Calculated properties

1. Ca5Pt3 (space group I4/mcm): DFT-r2SCAN volume 25.2 Å³ per atom
2. WTe2 (space group R3m): r2SCAN+D4 volume 26.1 Å³ per atom
3. CoZn3 (space group I4/mmm): r2SCAN+rVV10 volume 12.5 Å³ per atom
4. Nb4O9(O2) (space group P1): DFT-r2SCAN volume 11.4 Å³ per atom
5. Nb6O (space group P-1): DFT-r2SCAN volume 16.4 Å³ per atom
6. NaTaSe2 (space group P-6m2): r2SCAN+rVV10 volume 20.1 Å³ per atom
7. Ho5Th3Os2Al2 (space group F-43m): DFT-r2SCAN volume 25.6 Å³ per atom
8. Zr2NS (space group P63/mmc): DFT-r2SCAN volume 15.0 Å³ per atom
9. Rh2Se3 (space group R-3): r2SCAN+rVV10 volume 19.4 Å³ per atom
10. Pt2CoGa (space group I4/mmm): DFT-r2SCAN volume 13.9 Å³ per atom
11. Ir7PtB8Br (space group Pmmn): DFT-r2SCAN volume 14.1 Å³ per atom
12. Ca4Zn2As2Te3 (space group P-3m1): r2SCAN+rVV10 volume 26.5 Å³ per atom